YNi4Si (Cmmm) by HSE06 (remark: without LO-TO splitting) => highest phonon wavenumber at q = 0 (without LO–TO splitting) 385 cm⁻¹
triclinic AlHg2I4In (P1), +2.25% (001) biaxial strain, out-of-plane dimension fixed by r2SCAN (remark: without LO-TO splitting) => highest phonon wavenumber at q = 0 (without LO–TO splitting) 332 cm⁻¹
tetragonal InWZr2 (P4/mmm) by PET-OMat-S (machine-learned potential) (remark: without LO-TO splitting) => highest phonon wavenumber at q = 0 (without LO–TO splitting) 214 cm⁻¹
monoclinic AsGa3InSb3 (Cm), pressurized to 3 GPa by PBEsol (remark: without LO-TO splitting) => highest phonon wavenumber at q = 0 (without LO–TO splitting) 190 cm⁻¹